According to r²SCAN, Cd3Mg2S3Se2 in R3m has a harmonic average of the effective mass of holes over crystal directions of 0.461 m₀.
According to r²SCAN, Fr2CuAgTiTe4 in #21 (remark: doubtful) has a harmonic average of the effective mass of holes over crystal directions of 1.024 m₀.